Within r²SCAN, AuTiS2 (R-3m) is found to have a maximum ρλ over the transport axes of 18.4 ×10⁻¹⁶ Ω m².